We ran HSE06 ΔSCF on r2SCAN geometries on an O atom (neighbours Ga at 1.85 Å (which has 4 O), In at 2.15 Å (6 O), In at 2.18 Å (6 O); 3.21 Å from the defect) at an O vacancy (charge 0; the missing O was bonded to 2 In and 1 Ga; nearest metals Ga at 1.6 Å, In at 1.9 Å, In at 2.6 Å, In at 3.5 Å and In at 3.7 Å) in amorphous In-Ga-Zn oxide (In:Ga:Zn = 3:1:1) (remark: not checked against measurements; a learned potential made the glass; it may ionize in a larger cell) and found that its E_B(O 1s) − ⟨E_B(O 1s, defect-free film)⟩ is 0.51 eV.

We ran RPBE ΔSCF on r2SCAN+rVV10 geometries on an O atom (in C2H5O; bonded to C, and to W of the surface) of reacted Si(OEt)4 (split into C6H15O3Si (on W) and C2H5O (on W)) on bare W(110) slab (θ = 0.88 nm⁻²) (remark: not checked against measurements; other products may be lower) and found that its core-level O 1s binding-energy shift (relative to O bonded to C and Si in gaseous Si(OEt)4, after adding the adsorbate-free surface's work function) is -1.67 eV.

We ran HSE06 ΔSCF on r2SCAN geometries on the Li-Sn pair (LiZn–SnIn) in ZnGaInO4 in #10 (Ga and Zn ordered in rows, charge 0, on the In site with 6 O at 2.17 to 2.23 Å, atom: O with 1 Li at 2.00 Å, 1 Sn at 2.05 Å and 2 In at 2.16 to 2.18 Å, 2.0 Å from the defect) (remark: such values missed their lab check) and found that its O 1s core-level shift relative to the same site in the perfect crystal is 0.05 eV and its ΔE_B(O 1s) relative to the perfect-crystal O site average is -0.19 eV.

When an O atom (of a hydroxyl; neighbours In at 2.21 Å (which has 5 O), In at 2.26 Å (6 O), In at 2.37 Å (6 O); H at 0.966 Å; 0.97 Å from the defect) at interstitial H (charge +1; as a hydroxyl; nearest metals Ga at 2.7 Å, In at 2.8 Å, In at 2.8 Å, In at 2.8 Å and Zn at 2.9 Å) in amorphous InGaZnO_x (In/Ga/Zn molar ratio 3/1/2) is calculated with HSE06 ΔSCF on r2SCAN geometries (remark: a learned potential made the glass; includes a lasting rearrangement of the glass; without the cell's charged background, about 0.2 eV higher per unit of positive charge), the E_B(O 1s) − ⟨E_B(O 1s, defect-free film)⟩ is 2.05 eV.